Simulation summary

V_O + Cl near the interface of a-SiO2 on a-InGaZnO4 (model 2), 6.6 Å into the amorphous InGaZnO4 from interface 1 / DFT-r2SCAN (remark: one site in one model; shallow levels aren't counted) / charge state stable throughout the band gap of amorphous InGaZnO4 1 e